First-principles data

Formula  Symmetry  Theory  Net moment [μB per atom]
BeMnF4  Cmcm  r²SCAN+U  0.0
AuTaS3  Cmcm  r²SCAN  0.0
UMn2O6  P312  r²SCAN+U  0.2
AuV3C  Cmcm  r²SCAN  0.0